Simulation summary

Crystal, Symmetry, System, Method, Remark, Enthalpy of formation [eV/atom]
Al2Ga4P3As3, P1, -, GGA-PBEsol, -, -0.40
ordered Zr₀.₅Ti₀.₅N, Pmmn, -, GGA-PBEsol, doubtful: it includes the strain energy of another functional's geometry, -1.91
A15 Nb₃Ge, -, -, PET-OMAD-S (machine-learned potential), -, -0.34
CuBr2, C2/m, "sheet, 1 layer", PBE+D3(BJ), -, -0.37
S8 Sn3 Ti1, R3̄m, -, optB86b-vdW, -, -0.74
Al2 Ga1, I4/mmm, -, PET-OMat-S (machine-learned potential), -, 0.03
Nb1 S6 W2, Cm, -, rVV10, -, -0.99
ordered Hf₀.₅Zr₀.₅Cl₄, P2, -, PBE+D3(BJ), -, -1.96
Sn2 W1, P6₂22, -, GGA-PBE, doubtful: it includes the strain energy of another functional's geometry, 0.54
ordered In₀.₄Ga₀.₆N, C2, -, GGA-PBE, doubtful: it includes the strain energy of another functional's geometry, -0.15
Hf4CN3, Pm-3m, -, r²SCAN, doubtful: it includes the strain energy of another functional's geometry, -1.83
Ge1 Ni1 Pd3 Pt2 Si2, Pm, -, r²SCAN, -, -0.62